Relaxed structures from a DFT study of interstitial Li at the In core of the perfect 60° dislocation in InP (F-43m)

They can include metastable forms and reference structures, such as a clean host or a free molecule. Learned potentials proposed many of the starting structures, and made any amorphous part.

The defect in the dipole's cell (In288LiP288, net moment 1 μB), relaxed in r2SCAN:
577
Lattice="19.6787 -20.5315 -0.9592 23.5939 20.5315 0.4259 0 0 16.707" pbc="T T T"
P 23.927 -3.857 -0.061
In 19.05 -2.98 -0.066
In 26.338 -2.999 -0.054
P 16.709 -3.885 0.04
P 21.708 -7.261 0.124
P 29.093 -7.184 0.138
In 24.114 -6.415 0.091
P 31.585 -3.552 0.088
P 21.519 -17.531 0.21
In 23.976 -16.656 0.203
P 24.139 -14.089 0.224
In 26.585 -13.255 0.229
P 26.644 -10.668 0.192
In 21.776 -9.821 0.2
In 29.079 -9.798 0.216
In 16.908 -6.422 0.208
In 31.518 -6.206 0.191
P 11.42 -0.632 0.238
In 16.809 -16.685 0.268
P 16.95 -14.131 0.338
In 19.343 -13.244 0.263
P 19.377 -10.688 0.261
In 14.625 -9.85 0.399
P 14.551 -7.321 0.41
In 34.23 -2.876 0.385
P 12.244 -10.712 0.538
In 12.063 -3.085 0.454
In 9.829 -6.613 0.642
P 42.151 -0.466 0.58
P 35.099 -0.436 0.647
In 37.532 0.417 0.59
P 7.411 -7.325 0.769
P 9.802 -4.127 0.802
P 38.011 2.947 0.767
In 5.356 -2.928 0.931
In 35.858 7.304 0.894
In 33.455 4.068 0.952
P 33.437 6.576 1.006
P 6.042 -0.445 1.14
In 1.326 0.468 1.104
P 31.071 3.281 1.115
In 31.024 10.693 1.108
In 8.574 0.387 1.163
P 9.214 2.901 1.193
In 28.678 7.395 1.171
P 28.615 9.904 1.223
In 31.487 0.774 1.275
In 11.795 3.607 1.277
In 26.419 3.812 1.288
P 11.773 6.255 1.255
P 26.31 6.409 1.331
In 14.185 7.211 1.32
P 14.206 9.826 1.256
P 21.48 9.814 1.344
In 16.641 10.673 1.323
In 23.871 10.706 1.306
P 16.724 13.254 1.322
P 23.948 13.257 1.345
In 26.342 14.162 1.3
P 16.852 2.951 1.445
P 19.107 6.385 1.383
In 21.502 7.255 1.368
In 19.168 14.095 1.363
P 19.401 16.656 1.426
P 26.543 16.708 1.394
In 21.857 17.55 1.434
P 14.92 -0.561 1.466
P 24.08 2.941 1.473
In 19.257 3.819 1.476
In 17.259 0.399 1.632
P 22.148 -0.473 1.729
P 29.304 -0.391 1.719
In 24.513 0.404 1.724
P 20.277 -3.856 2.043
In 22.659 -2.999 2.002
P 27.68 -3.798 2.069
In 15.499 -3.01 2.11
In 30.114 -2.851 2.1
P 25.375 -7.244 2.191
In 20.485 -6.407 2.207
In 27.796 -6.374 2.208
P 17.939 -17.571 2.348
In 20.356 -16.659 2.304
P 20.523 -14.101 2.345
In 22.94 -13.232 2.312
P 22.991 -10.667 2.29
P 30.277 -10.722 2.317
In 25.413 -9.817 2.273
P 18.107 -7.282 2.297
P 32.729 -7.158 2.3
In 15.796 -13.248 2.436
In 18.185 -9.83 2.354
In 35.2 -6.384 2.447
P 15.803 -10.707 2.475
In 13.361 -6.484 2.512
P 13.22 -3.964 2.521
P 35.39 -3.811 2.493
In 11.048 -9.914 2.642
In 37.905 -2.992 2.558
P 11.012 -7.406 2.714
P 38.588 -0.493 2.692
In 41.03 0.43 2.678
In 33.879 0.633 2.675
In 6.287 -6.434 2.876
In 8.776 -3.172 2.918
In 36.919 3.892 2.861
P 6.373 -3.902 3.001
P 34.534 3.103 3
P 37.003 6.426 2.962
In 32.267 7.373 3.116
P 2.453 -0.426 3.189
In 4.921 0.466 3.224
P 5.48 2.996 3.249
In 29.992 3.999 3.244
P 32.209 9.883 3.185
P 9.527 -0.731 3.282
In 7.99 3.799 3.277
P 8.104 6.384 3.281
P 29.839 6.562 3.305
In 10.569 7.189 3.33
In 27.442 10.746 3.323
In 13.002 10.75 3.328
In 13.558 0.256 3.429
P 13.137 2.839 3.388
Li 27.52 5.607 3.409
P 15.448 6.368 3.425
In 25.04 7.329 3.41
P 17.859 9.809 3.418
P 25.06 9.86 3.397
In 20.275 10.67 3.433
P 20.361 13.232 3.449
P 27.479 13.278 3.379
In 22.775 14.118 3.443
P 27.629 3.056 3.463
In 15.551 3.781 3.501
P 22.703 6.389 3.47
In 17.868 7.234 3.463
P 23.009 16.671 3.514
In 25.429 17.595 3.494
P 20.512 2.962 3.584
In 22.889 3.834 3.554
P 18.536 -0.462 3.765
P 25.777 -0.443 3.846
In 20.907 0.416 3.782
In 28.113 0.508 3.762
P 23.939 -3.839 4.116
In 19.049 -2.98 4.111
In 26.35 -2.974 4.118
P 16.709 -3.886 4.217
P 21.715 -7.254 4.301
P 29.091 -7.187 4.312
In 24.121 -6.403 4.267
P 31.572 -3.559 4.252
P 21.518 -17.531 4.386
In 16.797 -16.687 4.44
In 23.975 -16.656 4.379
P 24.138 -14.089 4.4
In 26.584 -13.255 4.405
In 19.34 -13.243 4.438
P 19.378 -10.687 4.438
P 26.643 -10.669 4.368
In 21.778 -9.816 4.376
In 29.078 -9.799 4.392
In 16.906 -6.424 4.384
In 31.516 -6.212 4.361
P 11.422 -0.631 4.415
P 16.945 -14.132 4.513
In 14.622 -9.854 4.574
P 14.55 -7.325 4.586
In 12.064 -3.084 4.631
In 34.199 -2.87 4.566
P 12.241 -10.72 4.713
In 37.422 0.433 4.747
In 9.832 -6.611 4.821
P 42.154 -0.47 4.756
P 34.931 -0.377 4.767
P 7.414 -7.32 4.948
P 37.991 2.949 4.937
P 9.804 -4.125 4.979
In 5.357 -2.929 5.109
In 33.472 4.044 5.111
In 35.855 7.295 5.063
P 33.435 6.555 5.185
P 6.044 -0.446 5.317
In 8.575 0.386 5.34
In 1.326 0.469 5.28
P 31.103 3.203 5.338
In 31.031 10.7 5.296
P 9.214 2.9 5.37
P 11.773 6.255 5.431
P 14.206 9.827 5.431
P 28.617 9.928 5.411
In 11.795 3.607 5.454
P 26.32 6.426 5.484
In 14.185 7.211 5.497
In 28.69 7.428 5.454
P 21.481 9.814 5.522
In 16.641 10.673 5.5
In 23.871 10.705 5.5
P 16.725 13.255 5.496
P 23.949 13.256 5.525
In 19.169 14.094 5.54
In 26.342 14.16 5.483
P 14.921 -0.56 5.643
P 16.854 2.952 5.622
In 26.417 3.834 5.615
P 19.106 6.385 5.563
In 21.501 7.255 5.562
P 19.402 16.654 5.601
P 26.544 16.706 5.571
In 21.858 17.546 5.61
P 24.08 2.947 5.664
In 19.259 3.819 5.655
In 17.26 0.4 5.812
P 22.157 -0.469 5.904
P 29.317 -0.416 5.899
In 24.523 0.409 5.9
P 20.281 -3.853 6.219
P 27.68 -3.799 6.244
In 22.663 -2.996 6.18
In 31.427 0.844 6.196
In 15.501 -3.008 6.287
In 30.125 -2.897 6.284
In 25.412 -9.817 6.448
P 25.375 -7.242 6.367
In 20.487 -6.404 6.383
In 27.797 -6.378 6.383
P 17.93 -17.572 6.519
In 20.35 -16.66 6.477
P 20.521 -14.102 6.521
In 22.938 -13.232 6.488
P 22.991 -10.666 6.466
P 30.277 -10.722 6.493
In 18.187 -9.827 6.53
P 18.109 -7.28 6.473
P 32.729 -7.157 6.473
In 15.8 -13.241 6.612
In 35.201 -6.382 6.617
P 15.805 -10.702 6.651
In 13.364 -6.483 6.689
P 13.221 -3.963 6.698
P 35.392 -3.805 6.656
In 37.908 -2.988 6.73
In 11.055 -9.911 6.82
P 38.55 -0.479 6.829
In 41.007 0.43 6.834
P 11.016 -7.404 6.891
In 34.06 0.664 6.961
In 36.949 3.91 7.045
In 6.288 -6.436 7.057
In 8.775 -3.173 7.096
P 37.007 6.439 7.139
P 6.373 -3.903 7.179
P 34.558 3.15 7.192
In 32.277 7.372 7.3
P 2.456 -0.426 7.362
In 4.923 0.466 7.4
P 5.481 2.996 7.425
In 29.925 4.059 7.422
P 32.222 9.884 7.364
P 9.525 -0.732 7.46
In 7.991 3.799 7.453
P 8.105 6.384 7.458
P 29.879 6.567 7.489
In 10.569 7.189 7.507
In 13.003 10.75 7.504
In 27.442 10.746 7.523
In 13.556 0.255 7.605
P 13.136 2.838 7.565
P 15.447 6.368 7.602
P 22.734 6.39 7.642
In 17.867 7.232 7.642
In 25.103 7.288 7.609
P 17.859 9.807 7.594
P 25.069 9.833 7.572
In 20.275 10.668 7.612
P 20.362 13.231 7.625
P 27.479 13.278 7.562
In 22.776 14.117 7.622
P 27.659 3.005 7.672
In 15.55 3.78 7.677
In 22.886 3.834 7.749
P 23.009 16.67 7.691
In 25.429 17.596 7.669
P 20.509 2.962 7.764
P 18.541 -0.461 7.942
P 25.762 -0.473 8.022
In 20.915 0.417 7.96
In 28.087 0.483 7.961
P 23.935 -3.848 8.294
In 19.051 -2.978 8.288
In 26.348 -2.995 8.301
In 24.118 -6.41 8.445
P 16.711 -3.884 8.394
P 31.579 -3.567 8.439
P 26.643 -10.669 8.544
P 21.712 -7.257 8.478
P 29.091 -7.187 8.489
In 31.519 -6.222 8.541
P 21.516 -17.531 8.559
In 16.807 -16.684 8.62
In 23.974 -16.656 8.554
P 24.137 -14.088 8.576
In 26.583 -13.255 8.581
In 19.342 -13.243 8.615
P 19.378 -10.686 8.614
In 21.777 -9.818 8.553
In 29.078 -9.801 8.568
In 16.908 -6.422 8.561
P 11.421 -0.634 8.592
P 16.947 -14.129 8.69
In 34.213 -2.895 8.743
In 14.624 -9.852 8.753
P 14.552 -7.323 8.764
In 12.063 -3.087 8.808
P 12.245 -10.718 8.892
P 42.146 -0.466 8.913
In 37.492 0.43 8.944
In 9.828 -6.617 8.998
P 35.027 -0.424 9.005
P 7.412 -7.333 9.125
P 38.003 2.954 9.123
P 9.802 -4.129 9.156
In 35.862 7.296 9.248
In 5.356 -2.928 9.286
In 33.451 4.05 9.308
In 1.323 0.469 9.448
P 33.446 6.56 9.371
P 6.044 -0.445 9.493
In 8.575 0.387 9.517
P 9.214 2.901 9.546
P 31.089 3.186 9.492
In 31.021 10.683 9.471
In 11.794 3.607 9.63
P 11.773 6.255 9.608
In 28.666 7.351 9.589
P 14.206 9.826 9.608
P 28.621 9.876 9.587
P 19.114 6.386 9.737
P 26.316 6.417 9.676
In 14.185 7.211 9.674
In 21.515 7.251 9.732
P 21.483 9.811 9.697
In 16.642 10.673 9.675
In 23.878 10.693 9.671
P 23.95 13.248 9.7
P 16.725 13.255 9.668
In 19.169 14.095 9.714
In 26.339 14.166 9.659
P 26.542 16.711 9.748
P 14.919 -0.56 9.819
P 16.851 2.952 9.798
P 24.111 2.955 9.839
In 19.255 3.82 9.832
In 26.454 3.869 9.752
P 19.402 16.656 9.773
In 21.859 17.548 9.785
In 17.258 0.4 9.985
P 22.166 -0.465 10.082
P 29.331 -0.424 10.085
In 24.533 0.419 10.082
P 20.282 -3.852 10.396
P 27.682 -3.805 10.426
In 22.664 -2.993 10.358
In 31.45 0.831 10.377
P 25.374 -7.244 10.545
In 15.5 -3.009 10.463
In 30.127 -2.9 10.471
P 22.991 -10.666 10.643
In 25.413 -9.818 10.626
P 18.11 -7.279 10.65
In 20.488 -6.403 10.56
In 27.798 -6.382 10.562
P 17.942 -17.568 10.698
In 20.359 -16.658 10.654
P 20.523 -14.1 10.698
In 22.94 -13.232 10.665
P 30.276 -10.724 10.67
In 18.189 -9.825 10.708
P 32.729 -7.164 10.653
In 15.805 -13.24 10.792
P 15.807 -10.701 10.829
In 35.202 -6.396 10.795
P 35.398 -3.821 10.837
In 13.362 -6.484 10.865
P 13.221 -3.964 10.874
In 37.913 -2.996 10.908
In 11.052 -9.915 10.997
P 38.603 -0.496 11.013
In 41.044 0.432 11.013
P 11.015 -7.407 11.068
In 34.079 0.665 11.139
In 6.286 -6.436 11.229
In 36.945 3.912 11.227
In 8.775 -3.173 11.272
P 37.013 6.44 11.322
P 6.373 -3.903 11.354
P 34.555 3.152 11.377
P 2.452 -0.423 11.534
In 32.261 7.364 11.477
P 32.22 9.877 11.54
P 9.525 -0.732 11.637
In 4.92 0.467 11.574
P 5.48 2.996 11.6
In 7.989 3.798 11.629
In 29.952 4.007 11.634
P 8.104 6.383 11.634
P 29.876 6.528 11.65
P 13.135 2.839 11.742
In 10.568 7.187 11.683
In 13.002 10.745 11.681
In 27.438 10.744 11.674
P 27.478 13.276 11.731
In 13.557 0.256 11.782
P 27.658 2.997 11.831
P 15.451 6.369 11.779
P 22.732 6.392 11.822
In 17.873 7.233 11.816
In 25.108 7.279 11.766
P 17.86 9.808 11.769
P 25.067 9.829 11.751
In 20.278 10.667 11.786
P 20.362 13.231 11.8
In 22.777 14.113 11.795
In 25.428 17.597 11.847
P 20.511 2.963 11.936
In 15.549 3.781 11.854
In 22.89 3.836 11.909
P 23.01 16.669 11.866
P 18.536 -0.462 12.115
In 20.907 0.418 12.129
P 25.776 -0.469 12.2
In 28.109 0.483 12.156
P 23.935 -3.848 12.47
In 19.05 -2.98 12.464
In 26.348 -2.992 12.481
In 24.118 -6.409 12.622
P 16.709 -3.886 12.57
P 31.58 -3.575 12.619
P 21.521 -17.529 12.738
In 23.977 -16.655 12.732
P 26.643 -10.67 12.721
In 21.778 -9.818 12.73
In 29.078 -9.803 12.746
P 21.712 -7.257 12.655
P 29.09 -7.191 12.668
In 16.906 -6.424 12.738
In 31.518 -6.225 12.72
In 16.812 -16.683 12.798
P 24.138 -14.089 12.753
In 26.584 -13.256 12.758
In 19.345 -13.242 12.793
P 19.379 -10.686 12.792
P 11.421 -0.633 12.769
P 16.951 -14.128 12.869
In 14.621 -9.855 12.929
P 14.55 -7.325 12.94
In 34.211 -2.909 12.919
In 12.063 -3.085 12.984
P 12.242 -10.724 13.069
P 35.077 -0.452 13.147
P 42.163 -0.469 13.096
In 37.531 0.427 13.112
In 9.828 -6.615 13.173
P 7.411 -7.328 13.299
P 9.803 -4.127 13.332
P 38.01 2.954 13.298
In 35.853 7.289 13.426
In 5.356 -2.928 13.461
In 33.426 4.029 13.497
P 33.438 6.544 13.545
In 1.333 0.47 13.628
In 31.019 10.689 13.64
P 6.04 -0.444 13.669
In 8.572 0.387 13.693
P 9.213 2.9 13.723
P 31.097 3.102 13.712
In 28.651 7.374 13.716
P 28.615 9.894 13.745
In 11.793 3.607 13.807
P 11.772 6.255 13.785
P 26.313 6.412 13.848
In 14.185 7.21 13.85
P 14.205 9.826 13.786
In 23.88 10.694 13.843
P 16.725 13.251 13.848
In 26.341 14.162 13.832
In 26.451 3.86 13.903
P 19.115 6.387 13.915
In 21.516 7.251 13.906
P 21.484 9.812 13.876
In 16.642 10.67 13.852
P 23.95 13.249 13.878
In 19.169 14.092 13.891
P 26.542 16.708 13.924
P 14.92 -0.559 13.996
P 16.851 2.952 13.974
P 24.103 2.956 14.006
In 19.256 3.821 14.003
P 19.406 16.652 13.952
In 21.861 17.548 13.96
P 22.149 -0.47 14.249
In 17.26 0.4 14.162
In 24.511 0.417 14.239
P 29.346 -0.425 14.27
In 22.661 -2.996 14.532
P 20.279 -3.854 14.572
P 27.679 -3.808 14.603
In 15.501 -3.008 14.64
In 30.123 -2.89 14.646
P 25.373 -7.247 14.722
In 20.486 -6.405 14.737
In 27.795 -6.383 14.74
In 20.359 -16.659 14.833
In 22.941 -13.233 14.842
P 22.991 -10.668 14.82
P 30.276 -10.723 14.848
In 25.412 -9.82 14.803
P 18.108 -7.28 14.826
P 32.728 -7.16 14.835
In 31.452 0.792 14.834
P 17.944 -17.569 14.877
P 20.524 -14.101 14.876
In 18.188 -9.827 14.884
In 15.803 -13.241 14.968
P 15.806 -10.702 15.006
In 13.364 -6.482 15.041
In 35.202 -6.395 14.974
P 35.4 -3.822 15.015
P 13.221 -3.962 15.051
In 37.914 -2.993 15.083
In 11.053 -9.909 15.171
P 11.016 -7.402 15.243
P 38.615 -0.497 15.196
In 41.05 0.43 15.192
In 34.171 0.634 15.28
In 6.287 -6.436 15.404
In 8.775 -3.173 15.448
In 36.949 3.908 15.404
P 6.372 -3.903 15.531
P 37.011 6.438 15.499
P 34.563 3.14 15.551
In 32.259 7.378 15.638
P 2.452 -0.424 15.718
In 29.922 4.085 15.739
P 32.22 9.89 15.711
P 9.525 -0.732 15.813
In 4.92 0.467 15.754
P 5.48 2.996 15.779
In 7.99 3.799 15.807
P 8.104 6.384 15.811
P 29.855 6.591 15.789
In 27.443 10.741 15.844
P 13.136 2.839 15.918
In 10.569 7.188 15.861
In 25.104 7.287 15.92
P 17.859 9.808 15.948
P 25.069 9.833 15.931
In 13.002 10.749 15.86
P 27.479 13.274 15.908
In 13.556 0.256 15.959
P 27.668 2.971 15.97
In 15.55 3.78 16.031
P 15.448 6.368 15.955
P 22.735 6.39 16.003
In 17.867 7.233 15.991
In 20.275 10.669 15.961
P 20.361 13.233 15.979
In 22.774 14.119 15.97
P 23.008 16.674 16.045
In 25.428 17.597 16.023
P 20.505 2.961 16.111
In 22.88 3.831 16.073
P 18.538 -0.462 16.294
In 20.911 0.416 16.307
In 28.048 0.427 16.298
P 25.712 -0.486 16.364
